{"compound": "ZnMgLi₄SiGeO₈", "space_group": "Pm, no. 6", "method": "vdW-DF", "energy of mixing ΔE_mix (reference states: Li₄Mg₂SiGeO₈ and Li₄Zn₂SiGeO₈, both in space group Pm) [meV atom⁻¹]": 0.202}